rev-vdW-DF2 run on bare Cu(100) surface, ordered monolayer of the thiol C10H5F17S (R-SH → RS* + ½ H2, R = 1H,1H,2H,2H-perfluorodecyl) (remark: not checked against measurements; without the metal adatoms that real thiolates bind; a small difference, which magnifies errors) finished: ΔE per added molecule (2.25 → 2.63 molecules/nm², ΔE < 0 favorable) = -2.6 eV, ΔE per added molecule (2.63 → 3.16 molecules/nm², ΔE < 0 favorable) = -1.7 eV
optB88-vdW//r²SCAN+rVV10 run on a-Al2O3 with an OH site density of 7.2 sites/nm², inhibitor layer of trimethoxy(phenyl)silane (bound by SiPh(OMe)3 + H* → SiC8H11O2* + CH4O), 1.11 nm² cell (remark: r2SCAN+rVV10 missed its lab check on layers' densities and losses; one patch of a glass that a learned potential made; sensitive to the site; the full layer is bonded otherwise than a lone molecule; the slab has a lower form) finished: reaction energy per added molecule from 1.8 to 2.7 per nm² = -0.55 eV, reaction energy per added molecule from 2.7 to 3.6 per nm² = 0.50 eV
ωB97M-V//r²SCAN+rVV10 run on a-SiO2 with an OH site density of 4.1 sites/nm², inhibitor layer of aniline (bound by aniline + OH* → C6H6N* + H2O), 1.45 nm² cell (remark: r2SCAN+rVV10 missed its lab check on layers' densities and losses; one patch of a glass that a learned potential made; the slab has a lower form; this layer may not form) finished: reaction energy per added molecule from 0 to 0.7 per nm² = 0.01 eV, reaction energy per added molecule from 0.7 to 1.4 per nm² = 0.02 eV, reaction energy per added molecule from 1.4 to 2.1 per nm² = 0.03 eV, reaction energy per added molecule from 2.1 to 2.8 per nm² = 0.19 eV
r²SCAN+rVV10 run on bare Mo(110), inhibitor layer of hexamethyldisilazane (bound by SiMe3(NHSiMe3) → SiC3H10N* + SiC3H9*), 1.54 nm² cell (remark: this method missed its lab check on layers' densities and losses) finished: reaction energy per added molecule from 0 to 0.7 per nm² = -2.53 eV, reaction energy per added molecule from 0.7 to 1.3 per nm² = -2.38 eV, reaction energy per added molecule from 1.3 to 2 per nm² = 0.24 eV